K–K pair (neutral atoms, isolated), lowest electronic state found | scalar-relativistic r2SCAN | energy of the next electron configuration found above the lowest (0.2 Å apart) 0.03 eV | energy of the next electron configuration found above the lowest (0.25 Å apart) 0.21 eV | energy of the next electron configuration found above the lowest (0.3 Å apart) 0.35 eV | energy of the next electron configuration found above the lowest (0.35 Å apart) 0.75 eV | energy of the next electron configuration found above the lowest (0.5 Å apart) 0.61 eV | energy of the next electron configuration found above the lowest (0.6 Å apart) 0.97 eV